vitreous HfO2, reaction Hf-O + NH3 → Hf-NH2 + H-O of one molecule with one Hf-O bond, min. found across such bonds
functional: rev-vdW-DF2 on r²SCAN+rVV10 geometries
remark: the same calculation in r2SCAN+rVV10 missed its lab check on reaction energies; a learned potential made the glass; the search is unsure in glasses with a metal; the attacked bond doesn't fully break
reaction energy (from the free gas and the empty glass, negative if favourable): -0.18 eV

N(CH3)2 + N2H4 → HN(CH3)2 + NH2NH reaction with all species adsorbed on Hf/N-terminated HfN(100)
functional: r²SCAN+rVV10//rev-vdW-DF2
remark: not checked against measurements; the program warned about an electronic state
reaction energy (each species adsorbed separately): -0.30 eV

amorphous SiO2 with 4.1 OH per nm², reaction C4H7O2* + H* → C3H8 + CO2* at a full inhibitor layer of butanoic acid (bound by nPrCOOH + OH* → C4H7O2* + H2O; 3.4 per nm²), 1.45 nm² cell
functional: rev-vdW-DF2//r²SCAN+rVV10
remark: r2SCAN+rVV10 missed its lab check on layers' densities and losses; one patch of a glass that a learned potential made; the slab has a lower form
reaction energy (to the separated products): 1.82 eV

CH3C(C)CCH3(ads) → CH3C(C)CCH2(ads) + H(ads) on the Ru(0001) surface
functional: optB88-vdW//rev-vdW-DF2
remark: not checked against measurements
reaction energy (each species adsorbed separately): -0.26 eV

the reaction Mo(Cp)* + O* → Mo* + cyclo[CH(O)CHCHCHCH]* on Mo(111)
functional: RPBE//rev-vdW-DF2
remark: this method puts whole depositions too far uphill
reaction energy (each species adsorbed separately): 2.09 eV

the reaction Al(CH3CH(CH2)CH3)3Br* + TiBr3* → Al(CH3CH(CH2)CH3)2Br* + Ti(CH3CH(CH2)CH3)Br3* on Al-terminated γ-TiAl(110)
functional: optB88-vdW//rev-vdW-DF2
remark: this method puts whole depositions too far uphill
reaction energy (each species adsorbed separately): -0.37 eV

the reaction Al(C2H5)F* → Al(C2H5)* + F* on Al/Ni-terminated NiAl(110)
functional: rev-vdW-DF2
remark: this method puts whole depositions too far uphill
reaction energy (each species adsorbed separately): 0.81 eV

amorphous Ta2O5 with 4.7×10¹⁴ OH/cm², reaction [C2H3O2]* + Ru(tmm)(CO)3 → [C2H3O2]Ru(tmm)(CO)2* + CO (Ru(tmm)(CO)3 = tricarbonyl(trimethylenemethane)ruthenium) at a full inhibitor layer of acetic acid (bound by AcOH + OH* → C2H3O2* + H2O; 3.9 per nm²), 1.27 nm² periodic slab model
functional: rev-vdW-DF2//r²SCAN+rVV10
remark: not checked against measurements; one patch of a glass that a learned potential made; the slab has a lower form
reaction energy (from the separated reactants to the adsorbed products): 0.58 eV
reaction energy (from the separated reactants to the separated products): 0.83 eV